Calculated properties

crystal; space group; case; method; remark; result
Ba₁₄LiNa₁₄N₆(111) surface; No. 225; terminated by 2 Na (out of 3 Na) over 3 Na and Ba; r2SCAN meta-GGA; -; work function 2.52 eV
C₅H₁₆Cl₂MgO₉P₂(001) surface; No. 2; terminated by H over half a layer of H and H; r2SCAN+rVV10; -; shift of the outer H atoms toward the vacuum, relative to the slab midplane -0.11 Å
HgCd3Se4; P-43m; Hg on Cd's site, in the growth that favours it most; r2SCAN+rVV10 with HSE06 band edges; -; formation energy ΔE_f with the Fermi level at the center of the bandgap 0.06 eV
inverse Heusler GaRhMn₂(110) surface; No. 216; terminated by GaRhMn2 over GaRhMn2; r2SCAN meta-GGA; -; surface formation energy 1.53 J m⁻²
Cu₂YO₄(111) surface; No. 15; terminated by O over O and YO, from the bulk band edges; r2SCAN meta-GGA; -; electron affinity χ 4.91 eV
MoLaO₄(100) surface; No. 63; terminated by half a layer of MoLaO4 over MoLaO4; r2SCAN+U; -; surface formation energy 0.69 J m⁻²
MgB₇(110) surface; No. 74; terminated by half a layer of B over Mg, from the bulk band edges; HSE06 hybrid DFT; -; electron affinity χ 2.64 eV
Ba4TiAs4; P-43n; (210) surface, ending in BaAs (out of Ba5As) over Ba4As (out of Ba5As), BaAs, BaAs5, Ti, Ba5As (out of Ba5As2) and Ba2As5, from the bulk band edges; r2SCAN+rVV10; -; ionization energy 3.37 eV
HfS₃(10-1) surface; No. 11; terminated by S over 2 S, from the bulk band edges; r2SCAN+rVV10; -; ionization energy 5.97 eV
Ti₄CN₃(0001) surface; No. 166; terminated by half a layer of Ti over N and Ti; r2SCAN meta-GGA; -; "averaged surface energy E_surf 3.37 J m⁻²; azimuthally averaged mean surface stress (tensile > 0) -0.5 N/m"
h-BN; -; Ni on the B site (Ni_B); r2SCAN+rVV10 with HSE06 band edges; -; "no. of unpaired e⁻ (charge -1) 2; no. of unpaired e⁻ (charge -2) 1"
Cu2MgO4; I41/a; F on O's site, in equilibrium with the phases into which the crystal would decompose; r2SCAN with HSE06 band edges; further charges may be stable; formation energy at the VBM for charge state +1 -0.27 eV
La(CO3)F; P-62m; Ca on La's site; HSE06 hybrid DFT; "further charges may be stable; The perfect crystal gains by a distortion that a defect or a carrier set off in another calculation, so it is probably unstable at 0 K, and these numbers are for the undistorted form"; "acceptor ionization energy (0/-1) 0.64 eV; transition level ε(0/-1) measured down from the CBM 6.20 eV"
Pb₀.₁₂₁Cd₀.₈₇₉Te; No. 216; random substitutional alloy; HSE06 hybrid DFT; The cell didn't keep the structure that is given, since its atoms moved up to 1.0 Å from their sites and it was strained by 4%, so its values are those of a distorted form; calculated electronic band gap 1.57 eV
Ag₃SiSe₄(001) surface; No. 121; terminated by half a layer of Ag over 2 Se; r2SCAN+rVV10; -; shift of the outer Ag atoms toward the vacuum, relative to the slab midplane -1.39 Å
ZrHfO₄; No. 7; Ta on the Hf site neighboring Al on the Zr site (Ta_Hf–Al_Zr), ordered alloy; r2SCAN meta-GGA; -; "transition level ε(+1/0) measured from the VBM 0.23 eV; acceptor ionization energy (0/-1) 4.18 eV; transition level ε(-1/-2) measured from the VBM 4.35 eV"